Simulation summary

| crystal | symmetry | case | functional | remark | result |
|---|---|---|---|---|---|
| amorphous gallium zinc oxide with an atomic Ga:Zn ratio of 1:2 | - | Zn atom (bonded to 4 O; 3.88 Å from the defect) at an O vacancy (charge 0; the missing O was bonded to 1 Ga and 2 Zn; nearest metals Ga at 1.5 Å, Zn at 1.5 Å, Zn at 2.1 Å, Ga at 3.2 Å and Zn at 3.4 Å) | HSE06 on r2SCAN geometries | such values missed their lab check; a learned potential made the glass | nuclear quadrupole coupling constant C_Q of ⁶⁷Zn 21.0 MHz |
| the aqueous cleavage of the Si-Ge bond of SiF3-Ge(GeH3)3 (a cluster model of SiGe) by HF2⁻ | - | 3 further explicit waters, etchant at 1 mol/L, associative path | ωB97M-V/SMD//B3LYP-D4 | this method missed its lab check; the change with temperature is unreliable; rough, as its top isn't a saddle; ωB97M-V's barriers for Ge and SiGe are far above those from measured etch rates | Gibbs free energy of activation ΔG‡ at 80 °C for the greatest climb from the reactants or any previously reached minimum 41.7 kJ mol⁻¹; common logarithm of the transition-state theory (TST) rate per bond per second in 1 molar etchant at 80 °C 6.7 |
| amorphous indium zinc oxide with an atomic In:Zn ratio of 1:5 | - | H atom (neighbours Zn at 1.60 Å (which has 2 O), In at 1.92 Å (4 O); nearest O at 2.43 and 2.47 Å) at an O vacancy holding two H (charge 0; as two H on metals; the missing O was bonded to 2 In and 2 Zn; nearest metals Zn at 1.9 Å, In at 2.2 Å, In at 2.5 Å, Zn at 2.7 Å and Zn at 3.6 Å) | r²SCAN | such values missed their lab check, which had only other elements; a learned potential made the glass | ²H quadrupole coupling C_Q (eQV_zz/h) 0.061 MHz; EFG asymmetry parameter η 0.45 |
| W self-diffusion along the Σ9 (221)[1-10] symmetric tilt grain boundary in bcc W | - | - | r²SCAN | this method missed its lab check; may depend on the cell's width | self-interstitial formation energy in W 0.63 eV |
| BeSe | F-43m, no. 216 | under [100] uniaxial tensile stress | r²SCAN | not checked against measurements; approximate; only a few wavevectors were tested | critical true stress σc (phonon instability occurs first) 28.8 GPa; tensile engineering strain at first instability 28.3 % |
| amorphous gallium zinc oxide with an atomic Ga:Zn ratio of 1:1 | - | O atom (neighbours Ga at 1.83 Å (which has 5 O), Ga at 1.90 Å (5 O), Zn at 2.18 Å (6 O)), defect-free, melt-quenched sample 4, broadened by 1 eV, energy scale aligned to the experimental peak of ZnO | r2SCAN with a full core hole | such values missed their lab check; a learned potential made the glass | O K-edge XANES onset energy at σ = 0.25 Mb 532.31 eV; O K-edge XAS centroid (528–548 eV) 538.60 eV; photon energy of the 1st of 2 absorption maxima at the oxygen K edge 534.4 eV; energy of the 2nd of 2 peaks in the O K-edge XANES 541.1 eV |
| decomposition of chemisorbed or physisorbed C₂H₅ to surface-bound CH₃CH and H on Hf/N-terminated HfN(100) | - | - | RPBE//rev-vdW-DF2 | not checked against measurements | reaction energy for separately adsorbed reactants and products 0.81 eV |
| supported 2-atom Zn cluster on hydroxylated m-HfO₂(-111) bearing 2.3 terminal and 2.3 bridging OH groups per square nanometre | - | no reaction with the surface | GGA-PBEsol | the same calculation in r2SCAN+rVV10 missed its lab check; the heaped form may be barely stable, or a saddle | flat-lying to heaped or upright conversion energy 0.30 eV |
| rutile GeO₂ | - | substitutional ruthenium on the germanium site, charge +1, spin 3/2, about D2h symmetry, nucleus: Ge with 6 O at 1.87 to 1.95 Å, 3.48 Å from the atom with the most spin, mean of 4 alike | HSE | the sign means little, as η is near 1 | CQ(⁷³Ge) 19.8 MHz; EFG asymmetry parameter η 0.91 |
| α-Al₂O₃ | R-3c, no. 167 | substitutional tungsten on the aluminum site, net spin moment: 0 μB for charge +3, 1 μB for charge +2 | HSE06 + one-dimensional multiphonon theory | the carrier changes its orbital on the way; a lower state was found; the repulsion is overstated; such values missed their lab check badly, and real capture can be far faster | direct non-radiative multiphonon capture cross-section for holes at 300 K, defect initially in charge state +2 1.1e-24 cm²; direct non-radiative multiphonon capture cross-section for holes at 450 K, defect initially in charge state +2 1e-23 cm²; hole capture coefficient Cp at 300 K by direct multiphonon capture, initial charge state +2 8.8e-18 cm³/s |
| reaction SiF₃-Si(OH)₃ + OH⁻ (Si-Si cleavage, aqueous, Si cluster model) | - | explicit solvation by 3 further H2O, 1 mol dm⁻³ etchant, by an associative mechanism | r2SCAN-D4/SMD//B3LYP-D4 | this method missed its lab check; the change with temperature is unreliable | common logarithm of the transition-state theory (TST) rate per bond per second in 1 molar etchant at 80 °C -1.2 |
| zircon-type HfSiO₄ | - | substitutional aluminum on the silicon site neighboring substitutional aluminum on the silicon site, ground-state configuration in each charge state | HSE | the pair may not be bound; not checked against measurements | ΔEf (q = -2, EF = E_VBM) at a hydrostatic volume change ΔV/V0 = -1.5% 237 meV; ΔEf (q = -2, EF = E_VBM) at a hydrostatic volume change ΔV/V0 = +1.5% -239 meV; change in defect formation energy at -2% biaxial strain in the (001) plane for charge state -2, with the Fermi level at the VBM 188 meV; change in defect formation energy at +2% biaxial strain in the (001) plane for charge state -2, with the Fermi level at the VBM -175 meV; strain-induced shift in formation energy for the lowest-energy defect orientation, uniaxial stress along [100], -1% strain, q = -2, EF = E_VBM 39 meV; strain-induced shift in formation energy for the lowest-energy defect orientation, uniaxial stress along [100], +1% strain, q = -2, EF = E_VBM -43 meV |
| w-AlN | - | substitutional iridium on the aluminum site, net spin moment: 1 μB for charge +1, 2 μB for charge 0 | r²SCAN | such values missed their lab check | emission bandwidth at 0 K for electron capture by a center of charge +1 0.50 eV; FWHM at 0 K of the luminescence from hole capture by a centre of charge 0 0.47 eV |
| an extra Ga atom in amorphous W2C | - | relaxed from the largest voids, mean over sites | r²SCAN | this method missed its lab check; a learned potential made the glass; an estimate, as the glass settled further at some sites; other atoms move most in some hops; single hops understate the barrier to diffusion | solution energy at the saddle point of the lowest-barrier hop, relative to bulk Ga 3.42 eV |
| Li at the Σ9 (114)[1-10] symmetric tilt grain boundary in bcc Mo | - | substituting for Mo 1.9 Å from the boundary plane, one solute atom per 0.84 nm² | r²SCAN | this method missed its lab check | segregation energy relative to a substitutional site in bulk Mo (negative = favorable segregation) -0.22 eV |
| (100) surface of LiF | - | ligand transfer F* + Al(NMe2)3 → NMe2* + AlF(NMe2)2, which hands NMe2 to a top Li atom (originally bonded to 5 F), 1.18 nm^2 surface supercell | r2SCAN+rVV10 | the saddle may be that of another motion | nitrogen-lithium distance in the transition-state geometry, for the bond that forms 1.88 Å; aluminum-fluorine distance in the transition-state geometry, for the bond that forms 1.78 Å; r(Al-N) at the TS, bond broken 3.46 Å; r(F-Li) at the TS, bond broken 2.33 Å; lower bound on the imaginary frequency of the transition state 103 cm-1 |
| amorphous In-Ga-Zn oxide (In:Ga:Zn = 1:2:1) | - | Zn atom (bonded to 4 O at 1.91 to 2.18 Å), defect-free, quenched sample 8 | HSE06 on r2SCAN geometries | such values missed their lab check; a learned potential made the glass | nuclear quadrupole coupling constant C_Q of ⁶⁷Zn 32.5 MHz |
| single Au adatom on monolayer h-BN under 1.5% of biaxial tension | - | - | GGA-PBEsol | the same calculation in r2SCAN+rVV10 missed its lab check on barriers | surface migration energy by the hopping mechanism, easiest direction 0.049 eV |
| amorphous SiO2 of ordinary density, built by bond switching | - | one HCl molecule, at one cell's bottleneck, in a ring of 7 Si and 7 O atoms, centred 2.13 Å from the nearest atom of the undisturbed glass, closest contact H to O 1.65 Å, at the transition state | r2SCAN+rVV10 | the glass is a bond-switching model | molecular Bader charge -0.01 e; internuclear distance of the molecule's bond 1.303 Å; largest atomic displacement u_max (glass atoms only) 0.52 Å; energy cost of deforming the glass 0.80 eV |
| the reaction Si3H8* → SiH3SiH2* + SiH3* on Si-terminated TaSi2(10-12) precovered with 7.9 Br per nm² | - | 1.53 nm² cell | optB88-vdW//rev-vdW-DF2 | not checked against measurements; the surface itself rearranges; an adsorbed state may be short-lived; it may split as it lands; the layer has a lower arrangement that the search missed; may include a further rebuilding of the surface | reaction energy for separately adsorbed reactants and products 1.53 eV |
| Mo3Al | Pm-3n | free-standing 0.56 nm diameter [100] nanowire, 8 atoms per repeat, as Al2Mo6, in a competing spin state with moments of up to 0.44 μB that sum to 1.02 μB | r²SCAN | - | E − E(nonmagnetic) per 8-atom cell 0.049 eV |
| amorphous HfOF2 | - | reaction Hf(NMe2)3* + F* + Ga(NMe2)3(g) → Hf(NMe2)4* + GaF(NMe2)2(g) at a top Hf atom (originally bonded to 6 F), 1.39 nm² cell | RPBE//r2SCAN+rVV10 | not checked against measurements; one site of one small amorphous model | reaction energy of the ligand uptake step 1.10 eV |
| Si₂N₂O-covered Si(001) | - | Si atom (bonded to 2 O at 1.58 to 1.66 Å and 2 N at 1.72 to 1.87 Å; 2.5 Å from the defect's centre; 1.4 Å into the amorphous Si2N2O from the interface) at a Si dangling bond (backed by two N and one O) (charge +1; 3.6 Å into the amorphous Si2N2O from the interface) in a stack | r2SCAN ΔSCF on HSE06 geometries | atoms' shifts narrowly missed their lab check; one small model of the interface; the frozen core made Si's shifts 12% too large in test molecules; includes this model's interface dipole | Si 2p core-level shift relative to the mean binding energy inside defect-free Si 4.40 eV |
| bare Ru(0001) | - | gain peak (mostly the antisymmetric deformation of CH3 bonded to Pt) in the infrared difference spectrum (after less before, reacting groups only, field normal to the surface, 20 cm-1 line width) of the step Pt(MeCp)Me3 → C9H15Pt* + H* (Pt(MeCp)Me3 dissociates at a C-H bond of the ring's methyl), 1.0 nm² cell | r2SCAN+rVV10 | such values missed their lab check in r2SCAN+rVV10; the product may have lower forms | harmonic normal-mode frequency 1446 cm-1 |
| Si–N bond cleavage by F⁻ in the silicon nitride cluster model Si(OH)₃-NHSiH₃ in aqueous solution | - | explicit solvation by 6 further H2O, 1 mol dm⁻³ etchant, by an associative mechanism | LC-ωPBE-D3(BJ)/SMD//B3LYP-D4 | this method missed its lab check; the change with temperature is unreliable; ωB97M-V's Si-N barriers are far below those from measured etch rates | common logarithm of the transition-state theory (TST) rate per bond per second in 1 molar etchant at 80 °C 4.0 |
| reaction chd* → cyclo[CH2CHCHCHCHCH]* + H* on Rh(111) precovered with 1.9 acac per nm² | - | 1.57 nm² cell, acac: acetylacetonate, chd: 1,3-cyclohexadiene | r2SCAN+rVV10//rev-vdW-DF2 | the same calculation in rev-vdW-DF2 missed its lab check on clean surfaces' barriers; any barrier to entering the layer is left out; the slab's lower magnetic state isn't used | apparent activation barrier, referenced to the gas-phase reactant -2.30 eV |
| AuAl₂ | Fm-3m, no. 225 | substitutional calcium on the gold site, rich limits from the elemental reference phases or the onset of spontaneous vacancy formation, neglecting secondary compound phases | optB86b-vdW on r2SCAN geometries | not checked against measurements | defect formation energy of dissolved Ca, Au-rich chemical potentials, bulk Ca reference 3.30 eV; defect formation energy of dissolved Ca, Al-rich chemical potentials, bulk Ca reference 1.98 eV |
| amorphous indium gallium oxide with an atomic In:Ga ratio of 1:5 | - | O atom (neighbours Ga at 1.82 Å (which has 4 O), Ga at 1.88 Å (4 O), Ga at 2.04 Å (4 O); 2.3 Å from the defect) at an O vacancy (charge 0; the missing O was bonded to 3 Ga; nearest metals Ga at 1.5 Å, Ga at 1.6 Å, Ga at 2.2 Å, Ga at 3.5 Å and Ga at 3.9 Å), smeared by 1 eV, energy axis anchored to the peak position measured for ZnO | LAK with a full core hole on r2SCAN geometries | such values missed their lab check; a learned potential made the glass | O K-edge XANES onset energy at σ = 0.25 Mb 532.44 eV; O K-edge XAS centroid (528–548 eV) 538.62 eV; photon energy of the 1st of 4 absorption maxima at the oxygen K edge 534.4 eV; energy of the 2nd of 4 peaks in the O K-edge XANES 536.1 eV; hν at O K-edge XAS peak 3 of 4 539.5 eV; O K-edge XANES peak energy (peak 4 of 4) 545.2 eV |
| initially clean, unterminated 4H-SiC(11-20) after adsorbing 14.9 nm⁻² of O | - | removal of one surface atom as SiO(g), 1.07 nm^2 surface supercell | RPBE//r2SCAN+rVV10 | not checked against measurements; a lower structure may exist; a rebuilt layer, which a real surface needn't reach; an upper bound | removal energy at the easiest site found, with any ligands taken from the surface 5.51 eV |
| amorphous mixed oxide of indium, gallium and zinc in the atomic proportions 2:3:1 | - | In atom (neighbours O at 2.10, 2.13, 2.13 and 2.16 Å; H at 1.89 Å; nearest metal In at 3.25 Å; 1.89 Å from the defect) at an O vacancy holding one H (charge -1; as H on metal; the missing O was bonded to 3 In; nearest metals In at 1.8 Å, In at 2.3 Å, In at 2.5 Å, Zn at 2.9 Å and Ga at 3.0 Å) | LAK ΔSCF on r2SCAN geometries | not checked against measurements; a learned potential made the glass; metals trap two of the electrons, and in HSE06 such forms are almost never as stable as charge +1; without the cell's charged background, about 0.2 eV higher per unit of positive charge | XPS chemical shift ΔEb of the In 3d level relative to its mean in the defect-free film 0.25 eV |
| GaP (F-43m) with S on 3.12% of the P sites (7.7×10²⁰ cm⁻³) | - | periodic array of neutral dopants, at the undoped r2SCAN lattice, no spin-orbit coupling | r²SCAN | not checked against measurements | v_doped/v_undoped (band velocity at the Fermi surface, supercell folding corrected) 0.99; Bloch character of the unfolded band at the Fermi energy 81 %; relative S weight in the band's Fermi-surface states 3.7 %; pre-doping band weight on the replaced atom at EF 1.2 % |
| bilayer of BiTeBr (Br-Bi-Te from the bottom) on BiTeBr (Te-Bi-Br from the bottom) in AbC BcA stacking | - | stacking order: bottom → top, anions: uppercase | r2SCAN+rVV10 | not checked against measurements | theoretical band-gap energy 1.8 eV |